{"formula": "gas-phase ion-pair formation e⁻ + SnCl2(NEtMe) → SnCl2⁻ + NEtMe⁺ (rearranged) + e⁻", "xc": "CCSD(T)//ωB97X-D3(BJ)", "remark": "not checked against measurements", "thermochemical threshold at 0 K [eV]": 4.71}
{"formula": "gas-phase dissociative electron attachment e⁻ + AlMe2(iPr-amd) → AlMe(iPr-amd)⁻ + CH3", "case": "iPr-amd: N,N'-diisopropylacetamidinato", "xc": "B2GP-PLYP-D3(BJ)//ωB97X-D3(BJ)", "remark": "not checked against measurements", "thermochemical threshold at 0 K [eV]": 3.30}
{"formula": "process WF2Cl4(g) + e⁻ → WF2Cl3(g) + Cl⁺(g) + 2e⁻", "xc": "CCSD(T)//ωB97X-D3(BJ)", "remark": "not checked against measurements; some of this molecule's thresholds have a large triples correction", "thermochemical threshold at 0 K [eV]": 15.25}
{"formula": "gas-phase dissociative electron attachment e⁻ + LaEt2(OH) → LaEt(OH)⁻ + C2H5", "xc": "PBE0-D3(BJ)//ωB97X-D3(BJ)", "remark": "not checked against measurements", "thermochemical threshold at 0 K [eV]": 1.93}
{"formula": "gas-phase ion-pair formation e⁻ + MoO2(OiPr) → MoO2⁻ + OiPr⁺ (rearranged) + e⁻", "xc": "CCSD(T)//ωB97X-D3(BJ)", "remark": "not checked against measurements; some of this molecule's thresholds have a large triples correction", "thermochemical threshold at 0 K [eV]": 8.31}
{"formula": "gas-phase dissociative electron attachment e⁻ + ScEt2(NH2) → ScEt2 + NH2⁻", "xc": "PBE0-D3(BJ)//ωB97X-D3(BJ)", "remark": "not checked against measurements", "thermochemical threshold at 0 K [eV]": 3.76}
{"formula": "the gas-phase dissociative ionization e⁻ + CoCp(chd) → Co(chd) + Cp⁺ + 2 e⁻", "case": "chd: 1,3-cyclohexadiene", "xc": "PBE0-D3(BJ)//ωB97X-D3(BJ)", "remark": "not checked against measurements; the double hybrid and the other functionals disagree; a ground state's spin is unsure", "thermochemical threshold at 0 K [eV]": 12.24}
{"formula": "gas-phase dissociative ionization e⁻ + LaPhCl2 → LaCl2⁺ + Ph + 2 e⁻", "xc": "B2GP-PLYP-D3(BJ)//ωB97X-D3(BJ)", "remark": "not checked against measurements", "thermochemical threshold at 0 K [eV]": 9.38}
{"formula": "gas-phase ion-pair formation e⁻ + PdCpF → PdCp⁺ + F⁻ + e⁻", "xc": "CCSD(T)//ωB97X-D3(BJ)", "remark": "not checked against measurements; a ground state's spin is unsure", "thermochemical threshold at 0 K [eV]": 7.39}
{"formula": "gas-phase dissociative electron attachment e⁻ + YH(NEtMe)2 → Y(NEtMe)2 + H⁻", "xc": "B2GP-PLYP-D3(BJ)//ωB97X-D3(BJ)", "remark": "not checked against measurements", "thermochemical threshold at 0 K [eV]": 2.47}
{"formula": "gas-phase dissociative electron attachment e⁻ + Al(CH2Ph)Cl2 → Al(CH2Ph)Cl⁻ + Cl", "xc": "CCSD(T)//ωB97X-D3(BJ)", "remark": "not checked against measurements", "thermochemical threshold at 0 K [eV]": 3.18}
{"formula": "gas-phase ion-pair formation e⁻ + Si(NH2)(NMe2) → Si(NH2)⁻ + NMe2⁺ (rearranged) + e⁻", "xc": "ωB97M-V//ωB97X-D3(BJ)", "remark": "not checked against measurements; a ground state's spin is unsure", "thermochemical threshold at 0 K [eV]": 9.61}